Calculated properties

Task: estimate the PET-OMat-S+D3(BJ) (machine-learned potential) result for Sr$_{5}$MgN$_{2}$Sb$_{2}$ (I4/mmm) (remark: doubtful: the cell and its end members may not have kept one structure).
Answer: Sr$_{3}$NSb–Mg$_{3}$NSb mixing energy (Pm-3m endmembers as reference) 12.52 meV/atom

Q: What does DFT-r2SCAN give for SrMg$_{5}$N$_{2}$Sb$_{2}$ (I4/mmm) (remark: doubtful: the cell and its end members may not have kept one structure)?
A: The Sr$_{3}$NSb–Mg$_{3}$NSb mixing energy (Pm-3m endmembers as reference) is 82.03 meV/atom.

Q: What does DFT (LDA) give for Sr3Mg3N2Sb2 (Fmmm) (remark: doubtful: the cell and its end members may not have kept one structure)?
A: The Sr$_{3}$NSb–Mg$_{3}$NSb mixing energy (Pm-3m endmembers as reference) is 55.66 meV/atom.